Simulation summary

* reorganized amorphous Si₃N₄ surface with NH₂ and NH terminations after displacement of 0.9 NH₂ nm⁻² by Br, 1.16 nm² cell: r²SCAN+rVV10 (remark: one patch of a glass that a learned potential made) vacuum-level shift ΔE_vac from the unmodified surface, with the slab-interior potential as reference 0.35 eV